We ran WC on a free-standing 2D crystal of LuTaS2Se2 (+0.5% biaxial strain in its plane) and found that its density of states within about 0.2 eV of the Fermi level is 0.130 states/eV per atom.